{"formula": "CaZnAl", "sg": "F-43m", "xc": "WC", "calculated band gap [eV]": 0.00}